Calculated properties

A substitutional hydrogen impurity at the oxygen site (HO) in α-niobium(IV) oxide (#88) (Wyckoff position 16f, coordinated by 3 Nb at 2.04 Å on average, all Δμ = 0) was studied in rev-vdW-DF2 with HSE06 band edges (remark: a lower state may be missing; not checked against measurements), where its formation energy (EF = Eg/2) equals 4.39 eV and its stable charge state q at midgap EF equals 1 e. An arsenic interstitial (Asᵢ) in Al₇BN₈ (#8) (ordered alloy, under the most favorable growth conditions for the defect, Δμ_As = 0 eV relative to the elemental phase) was studied in r2SCAN with HSE06 band edges (remark: a lower state may be missing; not checked against measurements), where its formation energy (EF = Eg/2) equals 5.70 eV.